Calculated properties

| formula | symmetry | case | functional | remark | result |
|---|---|---|---|---|---|
| gaseous Ta(OEt)5 | - | name: pentaethoxotantalum | PBE0-D3(BJ)//ωB97X-D3(BJ) | not checked against measurements; the ion is at best metastable | adiabatic electron affinity -0.24 eV; VDE (anion) 0.61 eV |
| O vacancy in a stack of amorphous HfO2 sandwiched between TiN(001) electrodes | - | in a-HfO2, 9.2 Å from the outermost atomic plane of the electrode at interface 1, coordinated by 3 Hf, 8.6×10¹³ cm⁻² | r2SCAN meta-GGA | one site in one model | q at E_F of the electrode 2 e; number of electrons transferred from the defect to the electrode (Bader) 0.99; shortest distance across the vacancy, Hf-Hf 3.28 Å |
| monoclinic HfO2 | - | complex of an interstitial N atom and an interstitial H atom, charge +1, spin 1/2, about C1 symmetry, nucleus: Hf with 7 O at 2.07 to 2.29 Å and 1 N at 2.69 Å, 2.69 Å from the atom with the most spin | r2SCAN on HSE06 geometries | this charge is never the stable one; the isotropic part lacks core polarization | ¹⁷⁷Hf Fermi contact hyperfine interaction -6.15 MHz; ¹⁷⁷Hf anisotropic hyperfine parameter b (A∥ = a + 2b) 0.29 MHz |
| a-InGaO (In:Ga = 1:1) | - | O atom (of a hydroxyl; neighbours In at 2.18 Å (which has 6 O), In at 2.24 Å (6 O), In at 2.61 Å (5 O); H at 0.975 Å; 0.97 Å from the defect) at interstitial H (charge -1; as a hydroxyl; nearest metals In at 2.4 Å, In at 2.5 Å, Ga at 2.8 Å, In at 2.9 Å and In at 3.0 Å) | r2SCAN meta-GGA | such values missed their lab check; a learned potential made the glass; it may ionize in a larger cell; metals trap two of the electrons, and in HSE06 such forms are almost never as stable as charge +1; includes a lasting rearrangement of the glass; the sign means little, as η is near 1 | C_Q (e²qQ/h) of ¹⁷O -5.55 MHz; η (EFG) 0.85 |
| methyl-terminated OSG (SiCOH) with Me/Si ≈ 0.33 (Si30C10O55H30 cell) | - | one Ne atom, transition state at a single cell's bottleneck: centre to nearest atom of the empty glass 2.1 Å, shortest guest–glass separation Ne···H 2.25 Å | r2SCAN+rVV10 | the glass is a bond-switching model | q_Bader(Ne) -0.03 e; largest shift in position of a host atom 0.43 Å; glass strain energy 0.08 eV |
| isolated system of one neutral argon atom and one neutral silver atom | - | lowest state found, E_int/V_nn, with V_nn the nuclear repulsion energy | scalar-relativistic r2SCAN | not checked against measurements | screening function of the repulsive pair potential at 2 Å 0.000345; screening function of the repulsive pair potential at 2.2 Å 0.000175; screening function of the repulsive pair potential at 2.4 Å 8.86e-05; screening function of the repulsive pair potential at 2.6 Å 4.37e-05; screening function of the repulsive pair potential at 2.8 Å 1.99e-05; screening function of the repulsive pair potential at 3 Å 7.32e-06 |
| Si4O5N2 on Si(001) | - | added O atom (bonded to 2 Si at 1.61 to 1.64 Å with an angle of 147°; 0.9 Å into the Si from the interface) at interstitial O (charge 0; 0.9 Å into the Si from the interface) in a stack | HSE06 hybrid DFT | one small model of the interface | ground-state IAO charge of O -0.90 e |
| amorphous mixed oxide of indium, gallium and zinc in the atomic proportions 4:2:3 | - | O atom (bonded to 1 In and 2 Ga; 2.71 Å from the defect) at an O vacancy holding one H (charge -1; as H on metal; the missing O was bonded to 1 In, 1 Ga and 1 Zn; nearest metals Zn at 1.8 Å, In at 1.8 Å, In at 2.8 Å, In at 2.9 Å and Ga at 3.1 Å) | HSE06 on r2SCAN geometries | such values missed their lab check; a learned potential made the glass; metals trap two of the electrons, and in HSE06 such forms are almost never as stable as charge +1 | C_Q (e²qQ/h) of ¹⁷O -4.31 MHz |
| cubic C | Fd-3m | (111)[11-2] shear at a constant hydrostatic pressure of 8 GPa, other stress components relaxed, stress and strain relative to the hydrostatic state | RPBE | - | shear component of the Cauchy stress at an imposed shear strain of 1.4% 6.86 GPa; shear component of the Cauchy stress at an imposed shear strain of 3.5% 16.8 GPa; shear component of the Cauchy stress at an imposed shear strain of 7% 32.4 GPa; shear component of the Cauchy stress at an imposed shear strain of 10.5% 46.6 GPa; shear component of the Cauchy stress at an imposed shear strain of 14% 59.2 GPa; shear component of the Cauchy stress at an imposed shear strain of 17.5% 70.2 GPa |
| 4H-SiC | - | Ge dopant on a C site, 4H polytype, carbon h site, +1 charge state with 1 unpaired spin, defect density 1e20 cm⁻³, without electron-phonon scattering | r2SCAN + T-matrix and Boltzmann transport | this method missed its lab check on dopants that give free carriers; the defect's scattering is probably a little low; leaves out scattering by the defect's spin or reorientation; rough, as its electronic state depends on the k-points | κ_L (⊥ c, 300 K) 152 W/m·K; lattice contribution to the thermal conductivity in the c direction at 300 K 144 W/m·K |
| amorphous Al2O3 with 7.2 OH per nm² | - | H2 adsorbed on a full inhibitor layer of pivalic acid (bound by tBuCOOH + OH* → C5H9O2* + H2O; 3.6 per nm²), 1.11 nm² cell, gas at 10 Pa | transition-state theory on r2SCAN+rVV10 | this method missed its lab check on layers' densities and losses; one patch of a glass that a learned potential made; the slab has a lower form | base-10 logarithm of the equilibrium fractional coverage of the intact adsorbate at 250 °C, without reactions -7.2 |
| gas-phase reaction Zr(nPr)(OMe)3 → Zr(OMe)3 + nPr | - | - | a collision-limit estimate on PBE0-D3(BJ) | not checked against measurements | log10 of the upper-bound first-order rate constant (s⁻¹) in the high-pressure limit at 200 °C -9.3; log10 of the upper-bound first-order rate constant (s⁻¹) in the high-pressure limit at 300 °C -4.1; log10 of the upper-bound first-order rate constant (s⁻¹) in the high-pressure limit at 400 °C -0.4 |